First-principles data

Within HSE06 on r²SCAN geometries, an H atom (neighbours Zn at 1.68 Å (which has 4 O), In at 2.39 Å (5 O); nearest O at 2.44 and 2.60 Å) with the most spin in its sphere at interstitial H (charge 0; as H on metal; nearest metals Zn at 1.7 Å, In at 2.4 Å, Zn at 2.8 Å, In at 2.9 Å and Zn at 3.1 Å) in amorphous In-Zn oxide (In:Zn = 1:2) (remark: a learned potential made the glass; the structure isn't a minimum in HSE06; this form is never the stable one in HSE06) is found to have a ¹H isotropic hyperfine parameter a of 847 MHz, a smallest-magnitude eigenvalue of the ¹H hyperfine matrix of 845 MHz, an A_mid(¹H) (hyperfine principal value of intermediate magnitude) of 847 MHz and a largest-magnitude principal value of the ¹H hyperfine tensor of 850 MHz. Within LAK on r²SCAN geometries, an H atom (neighbours Zn at 1.79 Å (which has 4 O), In at 2.43 Å (5 O); nearest O at 2.14 and 2.25 Å) with the most spin in its sphere at interstitial H (charge 0; as H on metal; nearest metals Zn at 1.8 Å, In at 2.4 Å, Zn at 2.5 Å, In at 2.9 Å and Ga at 3.2 Å) in amorphous InGaZnO4 of low density (5.53 g/cm³) (remark: a learned potential made the glass; this form is never the stable one in HSE06) is found to have a ¹H isotropic hyperfine parameter a of 1004 MHz, a smallest-magnitude eigenvalue of the ¹H hyperfine matrix of 999 MHz, an A_mid(¹H) (hyperfine principal value of intermediate magnitude) of 1005 MHz and a largest-magnitude principal value of the ¹H hyperfine tensor of 1008 MHz.